1. Bi2Mn2Se5 (P-3m1, #164): r2SCAN meta-GGA formation energy from the elements -0.6 eV per atom
2. CaCdB2O5 (Pc, #7): DD-RSH-CAM with spin-orbit coupling calculated band gap 7.0 eV
3. TaOs2 (I4/mmm): DFT (PBE) formation energy from the elements -0.1 eV per atom
4. SrCrHO2 (P4/mmm, #123): DFT (PBE) net magnetic moment μ 0.0 μ_B/atom
5. α-TiNI: r2SCAN+D4 formation energy from the elements -1.4 eV per atom
6. Cr3Rh3SiP2 (P-62m, #189): DFT (PBE) theoretical density 7.57 g/cc, E_compound − E_competing phases 52 meV/atom, cohesive energy of the solid 5.11 eV per atom, total density of states (TDOS) at E_F 0.72 per eV per atom
7. YMoC2 (Pnma, #62): r2SCAN meta-GGA formation energy from the elements -0.4 eV per atom
8. Rb2PtBr2Cl3 (I4/mmm): r2SCAN+rVV10 formation energy from the elements -1.4 eV per atom
9. Sr2Lu6O11 (C2/m, #12): HSE06 hybrid DFT calculated band gap 4.8 eV
10. Be7B2Se10 (C2): r2SCAN meta-GGA net magnetic moment μ 0.0 μ_B/atom
11. Rb3GeTe3 (C2/m): DFT (PBE) theoretical density 3.87 g/cc, E_compound − E_competing phases -46 meV/atom, cohesive energy of the solid 2.71 eV per atom
12. CoGeTe (Pbca, #61): r2SCAN+rVV10 formation energy from the elements -0.2 eV per atom